Calculated properties

Within rev-vdW-DF2, OsKOCl4 in P-1, #2 (remark: doubtful: it relaxed to a cell whose proportions differ from the given one's by over 8%) is found to have a net magnetization of 0.13 μB/atom.
MnTiHfMg3N6 in C2, #5 was studied in GGA-PBEsol, where its net magnetization equals 0.25 μB/atom.
Within GGA-PBEsol, Fe4Mn (0001) in R-3m, #166 (4.0 Å thick film) is found to have a net magnetization of 2.22 μB/atom.
Within optPBE-vdW, the (001) surface of FeAs4 in C2/m (4.6 Å film) is found to have a net magnetization of 0.21 μB/atom.
Within HSEsol, Pd2Co3Fe in P3m1, #156 is found to have a net magnetization of 1.68 μB/atom.
The (100) surface of Pt4Ni5 in I4/mmm (3.9 Å film) was studied in HSEsol (remark: doubtful: the cells may be in different spin or electronic states, so their differences needn't come from the stated change), where its net magnetization equals 0.90 μB/atom.
Within GGA-PBEsol, a (010)-oriented slab of Cu5Rh (approximately 7 Å thick, with Ni on the outermost Cu sites) is found to have a net magnetization of 0.38 μB/atom.
Within GAM, BaCaCo5Ge4 in Cm is found to have a net magnetization of 0.16 μB/atom.
Ga2Mn2Se5 in P-3m1, #164 was studied in r2SCAN+SOC (remark: not the ground state), where its net magnetization equals 1.11 μB/atom.
A (100) film of Rh4Ni5 (about 8 Å thick ({110} on the underlying cubic axes), with Co for the outermost Ni) was studied in HSE, where its net magnetization equals 1.17 μB/atom.
AlCu5Co (11-20) in R3m, #160 (6.4 Å thick film) was studied in r2SCAN+rVV10, where its net magnetization equals 0.27 μB/atom.
Within r²SCAN, NiPtFe4 in Pmmm, #47 (remark: doubtful: it relaxed to a cell whose proportions differ from the given one's by over 8%) is found to have a net magnetization of 2.17 μB/atom.
Within r²SCAN, Pt3Ni5Zr in Imm2, #44 is found to have a net magnetization of 0.36 μB/atom.
Cu2Co (11-20) in P-6m2, #187 (3.7 Å thick film) was studied in HSEsol, where its net magnetization equals 0.71 μB/atom.
AlCoRh2 (110) in Fm-3m, #225 (4.2 Å thick film) was studied in HSE, where its net magnetization equals 0.79 μB/atom.
A 2D form of CrLiBr4 in P2/m, #10 (3 ML) was studied in LDA+U, where its net magnetization equals 0.50 μB/atom.